Compound; Symmetry; Case; Theory; Remark; Result
RuI3; P-31m; -; r2SCAN+rVV10; -; average volume per atom 32 Å3/atom
SrRaSTe; No. 8; -; OFR2; -; direction-averaged hole mass m_h (harmonic mean) 0.509 m0
TaGaPb4O8; No. 65; at 2 gigapascals; DFT (PBEsol); -; electron effective mass m* 0.33 m0
C2As2F12N2Te4; P21/c; at 4 GPa; HSE06+D3(BJ); -; average volume per atom 16 Å3/atom
Mo2WS2Te4; No. 156; under uniaxial strain of +2% in the [11-20] direction, other dimensions fixed; PET-OMAD-S+D3(BJ) (machine-learned potential); -; "total energy per atom referenced to zero strain 4.453 meV/atom; applied uniaxial stress (σ > 0 for tension) 3.268 GPa"
HgCd2Se2Te; No. 156; -; WC; doubtful: it includes the strain energy of another functional's geometry; ΔE_f -0.3 eV per atom
Mo5Ti2; No. 12; -; PET-OMAD-S (machine-learned potential); -; bulk modulus K 205 GPa
GaZnMg4; No. 123; under uniaxial strain of +3% in the [100] direction, other dimensions fixed; DFT (r2SCAN); doubtful; total energy per atom referenced to zero strain 4.272 meV/atom
Au2TaNb2; No. 139; at the lattice parameters of Nb2VAu2; DFT (r2SCAN); -; "mean nearest-neighbor separation 2.792 Å; avg. NN distance at the Ta site (14 neighbors) 2.982 Å"
Fe2P2O7; No. 14; -; PBEsol+DMFT; -; calculated band gap E_g 4.2 eV
In9Mn3Y; No. 12; -; HISS; -; calculated band gap E_g 0.0 eV
Pt4VS3Se7; No. 156; -; r2SCAN+D3(BJ); -; "density of states N(E) averaged over approximately E_F ± 0.4 eV 0.238 states/eV per atom; near-E_F spin polarization 58.80 %; largest local magnetic moment (spin contribution) 1.590 μ_B"